Calculated properties

## Sn₄TeSeS₆ (space group C2, no. 5), 1/1 superlattice
PET-OMat-S+D3(BJ) (machine-learned potential) results
remark: doubtful: it relaxed to a cell whose proportions differ from the given one's by over 8%
compression modulus: 18 GPa

## InGaSe2, sheet, two layers, parallel, Se over Ga
PBEsol+D3(BJ) results
computed lowest direct bandgap: 1.026 eV

## TiHfW₂O₈ (space group Pmma, no. 51), 2/2 superlattice
DFT-PBE results
average DOS within approximately ±0.4 eV of the Fermi level: 0.544 states/eV per atom

## YAgSn (space group P63mc)
DFT-PBE results
atomic volume: 24.1 Å³ per atom

## NaAgCl2 (space group P4/mmm), 1 + 1 superlattice
DFT-r2SCAN results
mean electronic dielectric constant ε∞: 3.531
direction-averaged n(0): 1.879

## AlGa₃N₂SbP (space group Pm, no. 6), 2/2 superlattice
DFT (LDA) results
average DOS within approximately ±0.4 eV of the Fermi level: 0.174 states/eV per atom

## Co₃Fe (space group Pmm2, no. 25)
DFT-PBE results
total magnetic moment per atom: 1.81 μ_B/atom

## CoI₂, 2D sheet, bilayer, one layer rotated by 180°, I directly above I
rev-vdW-DF2 results
vacuum work function: 4.79 eV

## CoIrRu (space group P3m1, no. 156)
DFT-PBEsol results
average DOS within approximately ±0.4 eV of the Fermi level: 1.211 states/eV per atom
spin polarization near EF: -7.01 %
largest single-site spin moment (m_max): 1.198 μ_B

## Ga2SeS, sheet, two layers, turned 180°, S over a hollow
r²SCAN+D3(BJ) results
computed lowest direct bandgap: 2.192 eV

## InTe, sheet, two layers, turned 180°, Te over a hollow
DFT (LDA) results
binding energy per unit area between the two layers: 0.172 J/m2

## VHfLi₂ (space group Pmmm, no. 47)
DFT-PBEsol results
formation energy: 0.40 eV atom⁻¹

## Fe2Pt4CuNi (space group P4/mmm), 1 + 1 superlattice
PW91 results
remark: not the ground state
average DOS within approximately ±0.4 eV of the Fermi level: 0.824 states/eV per atom
spin polarization near EF: -53.61 %
largest single-site spin moment (m_max): 3.245 μ_B

## BaSrPt2As2 (space group P-3m1), 3 + 3 superlattice
DFT (LDA) results
atomic volume: 23.8 Å³ per atom

## NiPdSiGe (space group Pm, no. 6), 1/1 superlattice
SCAN results
average DOS within approximately ±0.4 eV of the Fermi level: 0.288 states/eV per atom

## BiSbSeTe₂, 2D sheet, double layer, interlayer rotation 180°, Te at the Se top site
PBE+D3(BJ) results
binding energy per unit area between the two layers: 0.416 J/m2

## TaSiC₂ (space group P6₃mc, no. 186)
PET-OMAD-S (machine-learned potential) results
formation energy: 0.07 eV atom⁻¹

## WMoGe₂Si₂ (space group Cmmm, no. 65), 1/1 superlattice
DFT-PBEsol results
average DOS within approximately ±0.4 eV of the Fermi level: 0.207 states/eV per atom

## GaLi₄BSb₂ (space group R3̄m, no. 166), 1/1 superlattice
DFT-PBE results
formation energy: 0.00 eV atom⁻¹

## Al₂Co₄WTi (space group P4/mmm, no. 123), 2/2 superlattice
rSCAN results
total magnetic moment per atom: 0.50 μ_B/atom

## GaAlN₂ (space group P3̄m1, no. 164), 2/2 superlattice
DFT-PBE results
CBM effective mass: 0.25 m0

## WSe₂, 2D sheet, double layer, 180° relative rotation, Se facing a hollow of the other layer
DFT-r2SCAN results
CBM depth below vacuum: 3.64 eV

## In2PAs (space group P-4m2)
GFN1-xTB (tight binding) results
Hill shear modulus: 18.64 GPa
E_Hill: 50.72 GPa
elastic stiffness coefficient c11: 90.83 GPa
elastic stiffness coefficient c12: 39.57 GPa
elastic stiffness coefficient c13: 51.67 GPa
elastic stiffness coefficient c33: 76.98 GPa

## PbHgTe2, sheet, two layers, turned 180°, Te over Te
DFT-HSE06 results
remark: doubtful: the k-mesh, or the interpolation on it, may be too coarse
VBM depth below vacuum: 5.30 eV

## ScNb (space group P-3m1), 2 + 2 superlattice
DFT-PBE results
atomic volume: 20.8 Å³ per atom

## La₂Br₃Cl₃ (space group P6̄, no. 174), 1/1 superlattice
MACE-MPA-0 (machine-learned potential) results
Hill shear modulus: 15.67 GPa
E_Hill: 39.69 GPa
max. Γ phonon freq. (computed cell): 212.9 cm-1
Voigt-Reuss-Hill Poisson ratio ν_VRH: 0.266
vL (polycrystal): 3.348 km/s
vt (polycrystal): 1.889 km/s

## ZrS₂, 2D sheet, double layer, interlayer rotation 180°, S at the Zr top site
PBE+D3(BJ) results
VBM depth below vacuum: 6.40 eV

## Nb₃Ta₃As₂P₄ (space group Pmm2, no. 25), 2/2 superlattice
SevenNet-0 (machine-learned potential) results
atomic volume: 16.7 Å³ per atom

## NiClBr, sheet
DFT (LDA) results
remark: doubtful
VBM depth below vacuum: 5.68 eV

## Sn₂SiGeC₄ (space group P4̄m2, no. 115), 2/2 superlattice
PET-MAD-S 1.6 (machine-learned potential) results
atomic volume: 13.5 Å³ per atom

## TiHfN₂ (space group P3̄m1, no. 164)
PET-OMat-S (machine-learned potential) results
atomic volume: 11.2 Å³ per atom

## CrFe (space group Pm-3m), 1 + 1 superlattice
DFT-r2SCAN results
remark: doubtful
computed energy gap: 0.00 eV